Q: What does r²SCAN+rVV10 give for ZrNiSi3 in Cmmm?
A: The density of states within about 0.2 eV of the Fermi energy is 0.199 states/eV per atom.

Q: What does EAM (force field) give for CoNi3Ag4 in R3m?
A: The c44 is 36.88 GPa, the νH is 0.356, the aggregate compressional wave velocity VP is 4.371 km/s, the aggregate shear-wave velocity VS is 2.067 km/s and the Debye temperature (elastic) is 284.4 K.

Q: What does HSE06 give for trinickel aluminide in #139?
A: The average Fermi velocity is 4.494 10⁵ m/s, the modulus of rigidity (Hill average) is 67.96 GPa, the Young's modulus (Voigt–Reuss–Hill average) is 182.5 GPa, the c11 is 276.8 GPa, the c12 is 117.8 GPa and the c13 is 183.9 GPa.
In experiments on Ni3Al (L1_2, Pm-3m), the shear modulus is 77.3 GPa and the Young's modulus is 203.1 GPa.

Q: What does PBEsol give for SrV2O4 in #63 (in the CaV2O4 lattice)?
A: The density of states within about 0.4 eV of the Fermi energy is 0.472 states/eV per atom, the modulus of rigidity (Hill average) is 135.1 GPa, the Young's modulus (Voigt–Reuss–Hill average) is 345.8 GPa, the νH is 0.280, the aggregate compressional wave velocity VP is 8.530 km/s and the aggregate shear-wave velocity VS is 4.713 km/s.

Q: What does PBEsol give for Ag2NiGeSe4 in I-4 (spins alternating (110) planes) (remark: doubtful)?
A: The magnetization M is 0.04 Bohr magnetons per atom.

Task: estimate the r²SCAN+D3(BJ) result for C3H9ClSi in P21/m (+5.4% shear strain between [001] and [010]) (remark: doubtful).
Answer: directional harmonic mean hole mass ⟨1/mh*⟩⁻¹ 2.179 m0

Q: What does PET-OMAD-S (machine-learned potential) give for Sb2InSn in P4/mmm (remark: without LO-TO splitting)?
A: The ω_max(Γ) is 131 cm^-1.

Q: What does PBEsol give for CdSbAs in P3m1?
A: The lowest ω_opt(Γ) (< 0 if imaginary) is 94.71 cm^-1.

Q: What does HSE06+D3 give for C5H4N2O3Se2 in P-1?
A: The calculated smallest direct gap is 3.355 eV.

Task: estimate the PBEsol result for AcCd2BiO6 in #146 (R3 configuration, 40% heteroatomic pairs).
Answer: configurational energy relative to the ordered R3 structure containing 71% unlike pairs 33.76 meV/atom

Q: What does r²SCAN give for BaSr3SeTe3 in #38 (remark: doubtful)?
A: The electron effective mass is 0.38 m0.

Q: What does r²SCAN give for Zr2FeAs2 in P63/mmc?
A: The lattice constant a is 4.055 angstrom, the c lattice constant is 12.15 angstrom, the calculated density is 7.452 g/cm3 and the average distance from each atom to its closest neighbor is 2.585 angstrom.

Q: What does LDA (VWN) give for Zr2AuGa3 in #166?
A: The density of states within about 0.2 eV of the Fermi energy is 0.523 states/eV per atom.

Q: What does WC give for Fe6Ga2N in Fm-3m?
A: The density of states within about 0.2 eV of the Fermi energy is 0.914 states/eV per atom, the spin polarization near EF is -30.04 % and the maximum spin magnetic moment on a single atom is 1.678 μ_B.

Task: estimate the HSE06+D3 result for C14H24Ge2 in C2/m (at 4 GPa).
Answer: longest H bond length in the first coordination shell 1.088 angstrom and change in cell volume -18.53 %

Task: estimate the MACE-MPA-0 (machine-learned potential) result for MoIr2Co in #63 (remark: without LO-TO splitting).
Answer: ω_max(Γ) 221 cm^-1

Q: What does PBEsol+DMFT give for TaTiPtSe6 in #8 (external pressure of 0.5 GPa)?
A: The calculated bandgap is 0.00 eV.

Q: What does GLLB-SC give for ZrMoWO8 in Cm (+0.75% uniaxial strain along [010]) (remark: doubtful)?
A: The directional harmonic mean hole mass ⟨1/mh*⟩⁻¹ is 2.522 m0.

Task: estimate the HSE06 result for Cu2BiScSe4 in Amm2.
Answer: calculated smallest direct gap 1.341 eV and median ħω of optical transitions 3.835 eV

Q: What does evGW0@r²SCAN give for Ga5N3O3 in #25 (in the Al5N3O3 lattice)?
A: The calculated bandgap is 4.05 eV.

Q: What does SevenNet-l3i5 (machine-learned potential) give for La2Pt3ZnSn4 in #115?
A: The enthalpy of formation is -0.83 eV per atom.

Task: estimate the PET-OMat-S (machine-learned potential) result for Pt3Ni4 in C2/m.
Answer: modulus of rigidity (Hill average) 80.00 GPa, Young's modulus (Voigt–Reuss–Hill average) 213.0 GPa, νH 0.331, aggregate compressional wave velocity VP 4.603 km/s, aggregate shear-wave velocity VS 2.312 km/s and Debye temperature (elastic) 328.3 K

Q: What does r²SCAN-L give for SrMgSn2Se4 in #65 (-1.5% (100) biaxial strain)?
A: The E_strain is 4.081 meV/atom and the direction-averaged in-plane stress σip (positive for tension) is -1.593 GPa.

Q: What does r²SCAN give for LaTaN2O in #69 (remark: doubtful)?
A: The directional harmonic mean hole mass ⟨1/mh*⟩⁻¹ is 0.318 m0.